We ran r²SCAN+rVV10 on the Ta_W defect in freestanding single-layer 2H-WS₂ at +4% biaxial strain (remark: not checked against measurements) and found that its E_form (neutral) relative to body-centered cubic Ta and W is -1.24 eV.

When free-standing hexagonal BN monolayer with one N atom replaced by Mo is calculated with r²SCAN+rVV10 (remark: depends on the cell's size; a lower bound, as the guest's own compounds aren't counted; not checked against measurements), the E_form of the neutral defect, B-rich, Mo reference: bcc bulk is 7.63 eV and the E_form of the neutral defect, N-rich, Mo reference: bcc bulk is 10.32 eV.